First-principles data

Calculations on hexagonal YAuGe [P63mc] with DFT (r2SCAN) yield a degree of current spin polarization (negative when minority-spin dominated) of 0.0 %, a minimum directional plasma frequency of 0.80 eV, a free-carrier plasma frequency along the direction where it is highest of 1.36 eV, a product of bulk resistivity and electron mean free path of 138.5 10⁻¹⁶ Ω m², a ρλ along the best axis of 109.4 10⁻¹⁶ Ω m² and a resistivity scaling figure of merit ρ0 × λ (worst axis) of 295.2 10⁻¹⁶ Ω m². Calculations on rhombohedral KN3 [R-3m] with DFT (r2SCAN) yield a high-frequency relative permittivity of 2.53, a lowest zone-center optical phonon frequency of 82 cm^-1 and a highest Γ-point phonon frequency including LO–TO splitting of 2182 cm^-1. In the lab, KN3 (I4/mcm) shows an electronic permittivity of 2.3.